crystal & symmetry & case & lab value & theory & remark & specific surface energy [J/m²] \\
\hline
NbGe & P2$_1$3 & (001)-oriented surface, thickness t = 10.2 Å & - & PBEsol & - & 1.92 \\
CuAuSn & I4/mmm & (100) surface, 8.2 Å film & - & LDA & - & 1.33 \\
ordered Ge$_{0.5}$Si$_{0.5}$O$_2$ & Pc & (010)-oriented surface, thickness t = 21.2 Å & - & LAK & doubtful: it includes the strain energy of another functional's geometry & 1.72 \\
Sc$_4$Ru$_3$Si & P4/mmm & (110)-oriented surface, thickness t = 11.4 Å & - & optB88-vdW & doubtful: it includes the strain energy of another functional's geometry & 1.86 \\
Sc$_5$RhAu$_4$ & P4/mmm & (110)-oriented surface, thickness t = 9.4 Å & - & r2SCAN+SOC & doubtful: it includes the strain energy of another functional's geometry & 1.22 \\
Mg$_5$Cu & P-62m & (10-10)-oriented surface, thickness t = 4.6 Å & - & rVV10 & doubtful: it includes the strain energy of another functional's geometry & 0.85 \\
TaAu$_2$Cu & P4mm & (110)-oriented surface, thickness t = 10.1 Å & - & PBEsol & - & 1.82 \\
Au & Im-3m & (311) surface, 9.3 Å film & Au (fcc, Fm-3m): mean surface energy 1.4 J/m² (solid surface tension) & r2SCAN & - & 0.95 \\
Pb$_3$Sn$_3$S$_2$Se$_4$ & P-3m1 & (10-10)-oriented surface, thickness t = 10.9 Å & - & r2SCAN+rVV10 & doubtful: it includes the strain energy of another functional's geometry & 0.49 \\
BaMgBiH & P4/nmm & (100) surface, 4.7 Å film & - & r2SCAN & - & 0.59 \\
SrPdMnGe$_2$ & I-4m2 & (100)-oriented surface, thickness t = 6.4 Å & - & r2SCAN & doubtful: it includes the strain energy of another functional's geometry & 1.17 \\
Pb$_3$Sn$_2$Se$_2$Te$_3$ & C2/m & (110)-oriented surface, thickness t = 8.3 Å & - & PET-OMAD-S (machine-learned potential) & - & 0.41 \\
K$_2$Na$_2$ThO$_4$ & C2/m & (001)-oriented surface, thickness t = 21.3 Å & - & HSE06 & - & 0.30 \\
IrRhCo$_2$ & I-4m2 & (100)-oriented surface, thickness t = 5.4 Å & - & PBEsol & - & 3.10 \\
Hf$_3$Al$_2$ & P4$_2$/mnm & (100)-oriented surface, thickness t = 15.0 Å & - & LDA & doubtful: it includes the strain energy of another functional's geometry & 2.22 \\
Y$_3$MnAl$_3$Si$_2$ & P-62m & (10-10)-oriented surface, thickness t = 17.7 Å & - & LDA & not the ground state; doubtful: it includes the strain energy of another functional's geometry & 1.71 \\
Hf$_3$PtAl$_3$Ge$_2$ & P-62m & (10-10)-oriented surface, thickness t = 17.6 Å & - & HSE06 & doubtful: it includes the strain energy of another functional's geometry & 1.33 \\
ordered Hf$_{0.5}$Ti$_{0.5}$Se$_2$ & Imma & (110)-oriented surface, thickness t = 5.2 Å & - & vdW-DF-cx & doubtful: it includes the strain energy of another functional's geometry & 0.61 \\
Hf2Ti2C3N & R-3m & (11-20) surface, 4.7 Å film & - & HSE06 & doubtful: it includes the strain energy of another functional's geometry & 3.73 \\
ordered In$_{0.75}$Al$_{0.25}$Sb & C2/m & (100)-oriented surface, thickness t = 7.0 Å & - & LDA & doubtful: it includes the strain energy of another functional's geometry & 0.57 \\
ordered W$_{0.5}$Mo$_{0.5}$ & P4/nmm & (100)-oriented surface, thickness t = 6.7 Å & - & r2SCAN+SOC & - & 3.35 \\
LuBiO2 & R-3m & (11-20) surface, 6.8 Å film & - & MACE-MPA-0 (machine-learned potential) & - & 1.02 \\
TaNiGe & Pnma & (100)-oriented surface, thickness t = 6.2 Å & - & N12 & doubtful: it includes the strain energy of another functional's geometry & 2.99 \\
Ti$_2$Ni$_2$GeSi & Pmc2$_1$ & (010)-oriented surface, thickness t = 7.0 Å & - & r2SCAN+rVV10 & - & 2.68 \\